crystal & space group & case & method & result & measured \\
\hline
CaLa3Rh4O14 & Pmna & (010) surface & DFT (r2SCAN) & specific surface energy 1.21 J/m2 & - \\
monoclinic Ge1 O2(501) surface & C2/m & - & DFT (r2SCAN) & specific surface energy 1.13 J/m2 & - \\
orthorhombic titanium tin oxide TiSn3O8 & Cmmm & - & DFT (r2SCAN) & shear elastic modulus 103 GPa; modulus of elasticity 266 GPa & - \\
monoclinic calcium nickel scandium oxide Ca3Ni8ScO16 & Pm & - & DFT (r2SCAN) & magnetic moment 0.32 μ_B/atom & - \\
rhombohedral Cl1 Cu1 O2 Sr2(10-17) surface & R-3m & - & r2SCAN+rVV10 & specific surface energy 0.73 J/m2 & - \\
Cs3AsTe3 & R3m & - & r2SCAN+rVV10 & cell volume per atom 43.7 Å^3/atom & - \\
rhombohedral Ge1 Se1 & R-3m & - & r2SCAN+rVV10 & volumetric mass density 5.28 g/cm^3; decomposition energy (negative if stable) -17 meV/atom; energy of cohesion 3.62 eV atom⁻¹ & Ge1 Se1 (Pnma): density 5.6 g/cm³, cohesive energy 642 kJ/mol (heats of formation) \\
orthorhombic potassium thallium rhenium oxide KTlRe2O8 & Pmn2_1 & - & r2SCAN, of the electrons alone, at long wavelengths & birefringence magnitude 0.024; refractive index (RI) 1.749 & - \\
Pb3Th5O4 & P4/mmm & - & r2SCAN, with independent particles & thin-film extinction coefficient (k) at λ = 365 nm 2.17; refractive index n of the film at 365 nm 2.53 & - \\
cubic technetium germanide TcGe & P2_13 & - & DFT (r2SCAN) & cell volume per atom 14.5 Å^3/atom & - \\
cubic indium niobium oxide InNbO3 & Fd-3m & - & DFT (r2SCAN) & cell volume per atom 14.8 Å^3/atom & - \\
monoclinic titanium tantalum gallium antimonide Ti2Ta2Ga5Sb3 & P2 & - & r2SCAN+rVV10 & volumetric mass density 9.18 g/cm^3; decomposition energy (negative if stable) 128 meV/atom; energy of cohesion 4.41 eV atom⁻¹; density of states at the Fermi level 0.29 per eV per atom & - \\